Calculated properties

crystal & symmetry & functional & result \\
\hline
Pd2Pt2Au3 & No. 12 & r2SCAN meta-GGA & electronic density of states N(E_F) with SO coupling 0.67 per eV per atom \\
BaAg3 & No. 59 & r2SCAN meta-GGA & unscreened Drude plasma frequency ħω_p 4.11 eV; lowest bare plasma energy over all polarisations 2.02 eV; energy of the lowest plasmon mode 3.68 eV; width Δ(ħω) of the transparency band above the plasmon 0.00 eV; −ε′/ε″ (633 nm) 0.94; α_s (opaque sample) 34 % \\
VCr3 & Fm-3m & r2SCAN meta-GGA & unscreened Drude plasma frequency ħω_p 5.13 eV; energy of the lowest plasmon mode 10.15 eV; α_s (opaque sample) 45 %; visible light transmittance of a 10 nm film 13 %; avg. Im ε_inter for λ from 800 to 2500 nm 12 \\
CuAuAl2O4 & No. 187 & r2SCAN shifted to the HSE06 gap + SOC & refractive index n (λ → ∞) 2.52; electronic part of the relative permittivity (ε_el) 6.37; n at 589 nm 2.90; birefringence Δn at long wavelengths 0.499; birefringence at 589 nm 0.899; direct optical absorption onset E_onset at 1 μm⁻¹ 2.52 eV \\